{"formula": "gaseous InEt3", "case": "name: triethylindium", "xc": "ωB97M-V//ωB97X-D3(BJ)", "change in the cation's energy on relaxing from the neutral's geometry [eV]": -0.99}
{"formula": "the reaction Ru(CH3C(O)CHC(CH2)O)(acac)2* → Ru(acac)2* + CH3C(O)CHC(CH2)O* on Ru(0001)", "case": "acac: acetylacetonate", "xc": "r²SCAN+rVV10//rev-vdW-DF2", "remark": "the same calculation in rev-vdW-DF2 missed its lab check; close to its periodic image, so may depend on the cell's size; the barrier may be too low, as DFT didn't follow the whole path", "activation barrier from the adsorbed reactant [eV]": 0.82}
{"formula": "Si(100)-(2×1) with one Si–OH and one Si–H on every dimer (same-side OH ordering along the row)", "case": "reaction O-H* + MgCp2 → O-Mg(C5H5)* + CpH (first ligand exchange), 1.18 nm² cell", "xc": "r²SCAN+rVV10", "H-C distance at the transition state (a bond that the reaction forms) [Å]": 1.36, "Mg-O distance at the transition state (a bond that the reaction forms) [Å]": 2.03, "O-H distance at the transition state (a bond that the reaction breaks) [Å]": 1.28, "Mg-C distance at the transition state (a bond that the reaction breaks, shortest of 5) [Å]": 2.59, "Mg-C distance at the transition state (a bond that the reaction breaks, longest of 5) [Å]": 3.52, "lower bound on the transition state's imaginary frequency [cm-1]": 1054}
{"formula": "InP (indium phosphide)", "sg": "F-43m", "case": "under a constant hydrostatic pressure of 8 GPa", "experiment": "InP (cubic, F-43m) at ambient pressure: a = 5.87 Å (single crystal)", "xc": "r2SCAN", "lattice constant a [Å]": 5.722}
{"formula": "fcc Ir(111) / 4 atomic planes of fcc Rh(111) / fcc Ir(111) junction", "case": "listed from the bottom up, strained by up to 0.8%, close-packed rows parallel, the two leads aligned", "xc": "PBEsol + Landauer transport", "remark": "the same calculation in r2SCAN missed its lab check on sharp joins of pure metals; an idealized interface", "specific resistance [fΩ m²]": 0.0509, "mean electron reflection probability [%]": 8.93, "Landauer conductance per area [×10¹⁵ S/m²]": 1.755}
{"formula": "cubic perovskite SrNbO3", "sg": "Pm-3m", "case": "r2SCAN structure", "xc": "r2SCAN", "ballistic conductance per area (across the (001) plane) [×10¹⁵ S/m²]": 0.451, "ballistic conductance per area (across the (110) plane) [×10¹⁵ S/m²]": 0.516, "ballistic conductance per area (across the (111) plane) [×10¹⁵ S/m²]": 0.532}
{"formula": "bare (110) face of molybdenum", "case": "tetrakis(dimethylamido)hafnium adsorbed on a full inhibitor layer of 3-hexyne (bound by hexyne → C6H9* + ½ H2; 3.3 per nm²), 1.54 nm² cell, gas at 10 Pa", "xc": "transition-state theory on optB88-vdW//r²SCAN+rVV10", "remark": "not checked against measurements; with estimated vibrations", "log10 of the equilibrium fractional coverage by the intact molecule, ignoring reactions (250 °C)": -7.3}
{"formula": "clean Ge(100) surface in the p(2×2) buckled-dimer reconstruction", "case": "etch step NF3(g) → F (on 1 Ge) + NF2 (on 1 Ge) (NF3 breaking its N-F bond), 1.28 nm² cell", "xc": "transition-state theory on HSE06-D3(BJ)//r²SCAN+rVV10", "remark": "not checked against measurements", "log10 of the rate of crossing the barrier in s⁻¹ (from the gas at 1 Torr, per free site, 25 °C)": -1.1, "log10 of the rate of crossing the barrier in s⁻¹ (from the gas at 1 Torr, per free site, 250 °C)": 0.6, "log10 of the rate of crossing the barrier in s⁻¹ (from the gas at 1 Torr, per free site, 600 °C)": 1.7, "log10 of the rate constant of crossing the barrier in s⁻¹ (from the adsorbed state, 25 °C)": 6.8, "log10 of the rate constant of crossing the barrier in s⁻¹ (from the adsorbed state, 250 °C)": 9.4}
{"formula": "α-gallium nitride", "case": "nitrogen–gallium divacancy, net spin 1 μB at charge +1 and 0 μB at charge 0", "xc": "DD-r²SCAN", "mass-weighted displacement ΔQ between the charge states (+1/0) [amu^½ Å]": 1.75, "largest displacement of an atom between the charge states (+1/0) [Å]": 0.11}
{"formula": "zinc-blende gallium arsenide", "case": "N-on-As substitution, neutral", "xc": "PBEsol (partly with r²SCAN force constants) + T-matrix", "remark": "not checked against measurements", "resonant phonon-scattering frequency [THz]": 3.4}
{"formula": "romarchite (tin monoxide)", "case": "W-on-Sn substitution, with the pure elements as reservoirs", "xc": "rev-vdW-DF2 with HSE06 band edges", "remark": "an unsure finite-size correction; not checked against measurements", "formation energy with Fermi level in mid gap [eV]": 2.38, "most stable charge with Fermi level in mid gap [e]": 2}
{"formula": "the fifth intermediate in the aqueous cleavage of the Si-N bond of Si(NH2)2F-NHSiH3 (a cluster model of silicon nitride) by water (helped by H3PO4)", "case": "3 further explicit waters, etchant at 1 mol/L, associative path; at this point: adduct", "xc": "B3LYP-D4/C-PCM", "Si-N distance (bond to the leaving group) [Å]": 1.714, "Si-O distance (new bond) [Å]": 1.651, "angle between the new bond and the bond to the leaving group [degrees]": 127}